{"formula": "underdense amorphous InGaZnO4 of density 5.53 g/cm³", "case": "mean spectrum of 8 random O atoms, pristine structure from quench run 5, 1 eV line broadening, absolute energy scale set by the measured peak of ZnO", "xc": "r2SCAN with half a core hole", "remark": "such values missed their lab check; a learned potential made the glass", "X-ray absorption onset E_onset at the O K edge (0.25 Mb criterion) [eV]": 532.13, "center of gravity of the O K-edge absorption from 528 to 548 eV [eV]": 538.98, "1st peak energy in O K-XANES (of 2 peaks) [eV]": 534.8, "energy of the 2nd of 2 peaks in the O K-edge XANES [eV]": 536.8}
{"formula": "amorphous Ga-Zn mixed oxide with a molar Ga-to-Zn ratio of 1:5", "case": "O atom (neighbours Ga at 1.88 Å (which has 4 O), Zn at 2.01 Å (4 O), Zn at 2.06 Å (4 O), Zn at 2.17 Å (4 O)), pristine structure from quench run 1, 1 eV line broadening, absolute energy scale set by the measured peak of ZnO", "xc": "r2SCAN with a full core hole", "remark": "such values missed their lab check; a learned potential made the glass", "X-ray absorption onset E_onset at the O K edge (0.25 Mb criterion) [eV]": 532.32, "center of gravity of the O K-edge absorption from 528 to 548 eV [eV]": 538.43, "1st peak energy in O K-XANES (of 2 peaks) [eV]": 534.3, "energy of the 2nd of 2 peaks in the O K-edge XANES [eV]": 537.4}